Calculated properties

orthorhombic FeZn5 [Cmmm]
functional: r2SCAN
calculated band gap: 0.00 eV

C10H14O4 [C2]
functional: r²SCAN+rVV10
mean Bader charge (C): 0.39 e
mean Bader charge (H): 0.04 e
mean Bader charge (O): -1.12 e